{"formula": "tetragonal rutile SnO2", "case": "Re on Sn's site, net spin 2 μB at charge +1 and 3 μB at charge 0", "xc": "DD-r2SCAN", "remark": "such values missed their lab check", "reorganization energy in charge state +1, from the optimized geometry of charge state 0 [eV]": 0.93, "electron–phonon coupling strength (Huang–Rhys factor) in charge state +1, from the geometry of charge state 0": 15, "effective phonon energy ħΩ in charge state +1, along the +1/0 configuration coordinate [meV]": 58, "reorganization energy in charge state 0, from the optimized geometry of charge state +1 [eV]": 0.98, "electron–phonon coupling strength (Huang–Rhys factor) in charge state 0, from the geometry of charge state +1": 16, "effective phonon energy ħΩ in charge state 0, along the +1/0 configuration coordinate [meV]": 57}
{"formula": "chlorine-terminated Si(110) surface", "case": "neutral Te atom on Si's site, 1.25 nm² supercell", "xc": "r2SCAN+rVV10", "remark": "this method missed its lab check; includes the strain of a crowded layer", "E_seg (layer 6 → top layer), negative if favorable [eV]": -1.23, "energy change on moving the atom from the sixth layer to the second layer [eV]": -0.24, "E_seg (layer 6 → layer 3), negative if favorable [eV]": 0.00, "E(layer 4) − E(layer 6) [eV]": -0.05, "segregation energy from the sixth layer to the top layer, with the top-layer site's Cl leaving as ½ Cl2 (negative if favorable) [eV]": -0.15}
{"formula": "second transition state in the aqueous cleavage of the Ga-O bond of Ga(OH)2(H2O)-OIn(OH)2(H2O) (a cluster model of an oxide of In, Ga, Zn or Sn, such as IGZO or ITO) by HF2⁻", "case": "3 further explicit waters, etchant at 1 mol/L, a path on which the metal first binds the new group; at this point: Ga-F forms", "xc": "ωB97M-V/SMD//B3LYP-D4", "bond order (Wiberg) of the nascent Ga–F bond": 0.08}
{"formula": "zinc- and silicon-codoped wurtzite GaN, with 8.33% and 8.33% of cation sites occupied, respectively", "case": "film orientation (0001), biaxial strain 0%, one Ga40Zn4Si4N48 SQS, switching path: uniform, via layered hexagonal", "xc": "DFT-PBEsol", "remark": "the same calculation in r2SCAN+rVV10 missed its lab check; real films switch at far lower fields", "forward-switching intrinsic E_c, from the steepest gradient of the energy–polarization path [MV/cm]": 42.7, "ideal coercive field from the steepest point of the switching energy profile, backward [MV/cm]": 42.0}
{"formula": "4H-SiC", "sg": "P63mc", "case": "S on C's site next to interstitial F, in its lowest form at each charge", "xc": "DFT-HSE06", "remark": "not checked against measurements", "Fermi level above E_V at which the stable charge state changes between 0 and -1, for a hydrostatic volume change of -1.5% [eV]": 3.090, "Fermi level above E_V at which the stable charge state changes between 0 and -1, for a hydrostatic volume change of +1.5% [eV]": 3.057, "CTL (0/-1) referenced to the valence band edge, +2% in-plane biaxial strain on (001) [eV]": 2.919, "thermodynamic transition level (0/-1) relative to the valence band maximum, uniaxial stress along [100] giving -1% strain, energetically preferred orientation [eV]": 3.003, "thermodynamic transition level (0/-1) relative to the valence band maximum, uniaxial stress along [100] giving +1% strain, energetically preferred orientation [eV]": 3.016}
{"formula": "C-type Y2O3", "case": "Sn_i defect, lowest-energy structure on the migration pathway", "xc": "DFT-r2SCAN", "remark": "not checked against measurements", "minimum principal component of the elastic dipole tensor, charge state +4, Fermi level at the valence band maximum (positive for expansion) [eV]": 13.0, "intermediate principal value of the elastic dipole tensor (positive = expansive) for charge state +4, Fermi level at the VBM [eV]": 13.0, "maximum principal elastic dipole, charge +4, E_F − E_VBM = 0 (positive for expansion) [eV]": 15.4}
{"formula": "AlOs", "sg": "Pm-3m", "case": "V_Al–I complex, I coordination: 8 Os + 6 Al, incl. E_f of the Al vacancy, μ_I from I2(g), μ_Al from elemental Al", "xc": "RPBE on rescaled r2SCAN geometries", "remark": "not checked against measurements", "solution energy without ZPE correction [eV]": 4.99, "solution energy including r2SCAN zero-point energy [eV]": 5.02}
{"formula": "gas-phase dissociative ionization e⁻ + BMe(NMe2)2 → BMe(NMe2) + NMe2⁺ (rearranged) + 2 e⁻", "xc": "PBE0-D3(BJ)//ωB97X-D3(BJ)", "remark": "not checked against measurements", "thermochemical threshold E_th(0 K) [eV]": 10.33}
{"formula": "Si on Ga's site with added H near the interface of Al2O3 on GaN(0001)", "case": "0.9 Å into the GaN from interface 1, the Ga face, (0001), of GaN against Al2O3", "xc": "DFT-r2SCAN", "remark": "one site in one model; the passivant doesn't stay bonded at the defect; not checked against measurements", "passivation reaction energy relative to H2 molecules, with the Fermi level at GaN midgap (negative if exothermic) [eV]": 0.14}
{"formula": "clean MgO(100) slab", "case": "C atom (bonded to 3 H and Al; one of 2 alike) of intact adsorbed AlMe2(OiPr), areal coverage of 0.71 per square nanometer", "xc": "r2SCAN+rVV10", "minimum C–H bond length [Å]": 1.09, "largest bonded C–H distance [Å]": 1.10, "d(C–Al) [Å]": 1.98, "height along the surface normal, measured from the adsorbate-free slab's topmost heavy atom [Å]": 2.9}
{"formula": "La2Si2O7 glass", "case": "reaction Si-O + HBr → Si-Br + H-O of one molecule with one Si-O bond, one site chosen for a low-lying TS, bond length 1.68 Å, attacked Si neighbors: 4 O, leaving O neighbors: 2 Si + 1 La, angles to the bond: 115°, 122°", "xc": "r2SCAN+rVV10", "remark": "a learned potential made the glass; other bonds change too; the molecule splits at another bond first", "ΔE_ZPE for the reaction (starting from the free gas and the empty glass) [eV]": 0.15}
{"formula": "2H-MoTe2 (P63/mmc) with O on 6.25% of the Te sites (1.6×10²¹ cm⁻³)", "case": "bulk layered crystal, periodic array of neutral dopants, at the undoped r2SCAN+rVV10 lattice, no spin-orbit coupling", "xc": "LAK on r2SCAN+rVV10 geometries", "remark": "not checked against measurements", "ΔE_VBM (doped minus undoped, host cores aligned) [eV]": 0.327, "band-unfolding weight of the VBM state [%]": 61, "O-projected weight of the valence-band edge [%]": 12, "ΔE_C on doping (host-core aligned) [eV]": 0.120, "retained spectral weight at the conduction band minimum (CBM) [%]": 71, "CBM weight on O [%]": 0.9}
{"formula": "SiHF2_ads → SiF2_ads + H_ads on silicon-terminated Mo5Si3(110)", "xc": "r2SCAN+rVV10//rev-vdW-DF2", "remark": "the same calculation in rev-vdW-DF2 missed its lab check", "E_a from the adsorbed reactant [eV]": 0.86}
{"formula": "the reaction HfCp2Cl2(g) + 0.7674 Si2H6(g) → HfSi(s) + 1.581 CpH(g) + 0.5349 SiCl2(g) + 1.047 C2H4(g) + 0.9302 HCl(g)", "xc": "RPBE//rev-vdW-DF2", "remark": "this method missed its lab check, putting depositions too far uphill", "reaction energy (electronic) [eV]": 2.65, "Gibbs reaction energy at 200 °C, all gases at 1 bar each [eV]": 1.04, "Gibbs reaction energy at 300 °C, all gases at 1 bar each [eV]": 0.69, "Gibbs reaction energy at 400 °C, all gases at 1 bar each [eV]": 0.35}
{"formula": "the reaction Ir(C2H4)2(Cp)* → Ir(cyclo[CCHCHCHCH])(C2H4)2* + H* on Ir(211)", "xc": "harmonic transition-state theory on optB88-vdW//rev-vdW-DF2", "remark": "the same calculation in rev-vdW-DF2 missed its lab check on barriers; an adsorbate's ring lies on the surface, and has nearly left its metal; the barrier may be far too high, as the path may not begin at the reactant's lowest pose; it probably has a faster way to split", "log10(k_f/s⁻¹) at 200 °C": -0.7, "log10(k_f/s⁻¹) at 300 °C": 1.4, "log10(k_f/s⁻¹) at 400 °C": 3.0, "300 °C reverse rate constant per site at unit coverages, log10(k/s⁻¹)": -5.0}
{"formula": "WC", "sg": "P-6m2", "case": "antimony diffusion by exchange with a vacancy, W-site substitutional–vacancy pair, vacancy also on the W site", "xc": "DFT-r2SCAN", "remark": "not checked against measurements; activation energies built on it missed their lab check", "migration barrier within the (001) plane [eV]": 4.06, "E_m (3D), upper bound [eV]": 4.19, "E_saddle,max (solute hops) − E_min (solute–vacancy pair) [eV]": 1.00}
{"formula": "pristine Cu(111)", "case": "surface Cu atom (bonded to 9 Cu, and to W of the adsorbate; 0.1 Å below the adsorbate-free surface's top heavy atom; one of 2 alike) beside the adsorbed product of the step W(CO)5* → W(CO)4* + CO* (earlier: W(CO)6 dissociates at its bond to CO), areal coverage of 1.14 per square nanometer", "xc": "r2SCAN+rVV10", "remark": "the product may have lower forms", "Cu-Cu bond length (min) [Å]": 2.44, "maximum Cu–Cu bond length [Å]": 2.67, "Cu–W bond length to the adsorbate [Å]": 2.63}
{"formula": "zinc-blende Zn0.67Mg0.33O doped with 4.17% Li on the cation sublattice and compensated by 2.08% vacancies on the O sublattice", "case": "stress-free, Zn30Mg16Li2O47 SQS supercell, one configuration", "xc": "DFT-r2SCAN", "remark": "the same calculation in HSE06 missed its lab check", "calculated E_gap (counting any defect levels) [eV]": 1.8}
{"formula": "TiO2-terminated (001) surface of tetragonal SrTiO3, bare before adsorbing 5.0 HF per nm²", "case": "1.21 nm² supercell", "xc": "r2SCAN+rVV10", "remark": "a rebuilt layer, which a real surface needn't reach", "energy of the highest occupied electronic state in the slab's upper half, with the vacuum level at zero [eV]": -6.76, "lowest unoccupied state in the upper half of the slab, referenced to the vacuum level [eV]": -4.29}
{"formula": "N dangling bond backed by two Si in which O replaces the N, near the interface of Si2N2O on Si(001)", "case": "a-Si2N2O side of interface 1, d = 4.6 Å", "xc": "HISS", "remark": "one site in one model; shallow levels aren't counted", "stable charge state throughout the Si band gap [e]": 0.00}
{"formula": "the reactant complex of the gas-phase protolysis Co(acac)2 + CH3OH → Co(CH3O)(acac) + Hacac", "case": "quartet; Hacac: acetylacetone (enol), acac: acetylacetonate", "xc": "ωB97X-D3(BJ)", "entropy relative to the separated reactants at 298 K and 1 bar [J/(mol K)]": -144.5, "total Hirshfeld charge of the reactant 1 fragment [e]": -0.06, "integrated spin density on the atoms of reactant 1": 2.98}
{"formula": "InAlP2 (P-4m2) with Zn on 6.25% of the Al sites (6.8×10²⁰ cm⁻³)", "case": "ordered alloy, periodic array of neutral dopants, at the undoped r2SCAN lattice, no spin-orbit coupling", "xc": "TASK on r2SCAN geometries", "remark": "the same calculation in HSE06 missed its lab check", "optical m* (undoped host, RBA, same hole density p) [m_e]": 0.646, "unscreened intraband plasma energy ħω_p of the dopant-free host with the Fermi level rigidly shifted to the same hole density [eV]": 1.21}
{"formula": "α-quartz SiO2", "sg": "P3_221", "case": "Hf_Si-Ge_Si, charge -1, spin 1/2, about C1 symmetry, nucleus: O with 1 Si at 1.59 Å and 1 Ge at 1.81 Å, 1.81 Å from the atom with the most spin", "xc": "r2SCAN on HSE06 geometries", "remark": "a lower, rearranged state exists", "¹⁷O NQCC [MHz]": -5.13, "atomic spin population (Voronoi partitioning) [electrons]": 0.045}
{"formula": "oxidative addition Pt(CH2CHCH2)2(g) + H2O(g) → PtH(CH2CHCH2)2(OH)(g)", "xc": "transition-state theory with Eckart tunneling on ωB97M-V//ωB97X-D3(BJ)", "remark": "this method missed its lab check on rates; part of the path wasn't followed, so the barrier may be higher; may be far slower at low pressure", "base-10 logarithm of the limiting high-pressure rate constant k_∞ in cm³ molecule⁻¹ s⁻¹ at 100 °C": -40.8, "base-10 logarithm of the limiting high-pressure rate constant k_∞ in cm³ molecule⁻¹ s⁻¹ at 200 °C": -34.8, "base-10 logarithm of the limiting high-pressure rate constant k_∞ in cm³ molecule⁻¹ s⁻¹ at 300 °C": -30.9, "base-10 logarithm of the limiting high-pressure rate constant k_∞ in cm³ molecule⁻¹ s⁻¹ at 400 °C": -28.1}